{"compound": "Ru", "space_group": "P63/mmc", "system": "(0001) cleavage with H occupying interstitial sites on the fracture plane, 3.95 H per nm² or 1 per 4 primitive cells of the plane, neutral cell, cut between atomic planes 2.13 Å apart", "method": "PBEsol on rescaled r2SCAN geometries", "remark": "not checked against measurements", "rigid ΔW_sep per H atom (doped minus pure crystal) [eV]": -1.01, "ideal cleavage strength (rigid separation, estimated at the opening where the r2SCAN stress peaks) [GPa]": 39.1, "estimated change in peak cohesive stress (σ_max − σ_max,pure)/σ_max,pure at the r2SCAN peak-traction opening [%]": -7.2}
{"compound": "AlN", "space_group": "P63mc", "system": "cleavage through a sheet of interstitial H in the (10-10) plane, wurtzite structure, 6.47 H per nm² or 1 per primitive cell of the plane, neutral cell, cut between atomic planes 1.79 Å apart, with Al and N outermost on both sides", "method": "PBEsol on rescaled r2SCAN geometries", "remark": "not checked against measurements", "rigid ΔW_sep per H atom (doped minus pure crystal) [eV]": -0.97, "ideal cleavage strength (rigid separation, estimated at the opening where the r2SCAN stress peaks) [GPa]": 36.6, "estimated change in peak cohesive stress (σ_max − σ_max,pure)/σ_max,pure at the r2SCAN peak-traction opening [%]": -13.0}
{"compound": "Co", "space_group": "P63/mmc", "system": "(0001) cleavage with H occupying interstitial sites on the fracture plane, 4.78 H per nm² or 1 per 4 primitive cells of the plane, neutral cell, cut between atomic planes 1.98 Å apart", "method": "RPBE on rescaled PBEsol geometries", "remark": "not checked against measurements", "rigid ΔW_sep per H atom (doped minus pure crystal) [eV]": -0.62, "maximum traction under rigid separation (estimated at the PBEsol peak-traction opening) [GPa]": 27.4, "peak traction change Δσ_max/σ_max,0 relative to the pure crystal (estimated at the PBEsol peak opening) [%]": -5.4}
{"compound": "Ir", "space_group": "Fm-3m", "system": "(111) cleavage with H occupying interstitial sites on the fracture plane, 3.91 H per nm² or 1 per 4 primitive cells of the plane, neutral cell, cut between atomic planes 2.22 Å apart", "method": "PBEsol on rescaled r2SCAN geometries", "remark": "not checked against measurements", "rigid ΔW_sep per H atom (doped minus pure crystal) [eV]": -1.32, "ideal cleavage strength (rigid separation, estimated at the opening where the r2SCAN stress peaks) [GPa]": 38.8, "estimated change in peak cohesive stress (σ_max − σ_max,pure)/σ_max,pure at the r2SCAN peak-traction opening [%]": -13.3}
{"compound": "Si", "space_group": "Fd-3m", "system": "(111) cleavage with H occupying interstitial sites on the fracture plane, 1.95 H per nm² or 1 per 4 primitive cells of the plane, neutral cell, cut between atomic planes 2.36 Å apart", "method": "r2SCAN+rVV10 on r2SCAN geometries", "remark": "not checked against measurements; may be of another magnetic state", "rigid ΔW_sep per H atom (doped minus pure crystal) [eV]": -2.24, "ideal cleavage strength (rigid separation, estimated at the opening where the r2SCAN stress peaks) [GPa]": 18.0, "estimated change in peak cohesive stress (σ_max − σ_max,pure)/σ_max,pure at the r2SCAN peak-traction opening [%]": -20.7}
{"compound": "Ge", "space_group": "Fd-3m", "system": "(111) cleavage with H occupying interstitial sites on the fracture plane, 3.58 H per nm² or 1 per 2 primitive cells of the plane, neutral cell, cut between atomic planes 2.46 Å apart", "method": "DFT-r2SCAN", "remark": "not checked against measurements", "rigid ΔW_sep per H atom (doped minus pure crystal) [eV]": -2.04, "peak tensile stress in unrelaxed cleavage [GPa]": 9.28, "relative change in peak traction with respect to the pure crystal [%]": -45.1}
{"compound": "Al", "space_group": "Fm-3m", "system": "(111) cleavage with H occupying interstitial sites on the fracture plane, 3.63 H per nm² or 1 per 4 primitive cells of the plane, neutral cell, cut between atomic planes 2.30 Å apart", "method": "DFT-r2SCAN", "remark": "not checked against measurements", "rigid ΔW_sep per H atom (doped minus pure crystal) [eV]": -0.55, "peak tensile stress in unrelaxed cleavage [GPa]": 11.2, "relative change in peak traction with respect to the pure crystal [%]": -17.6}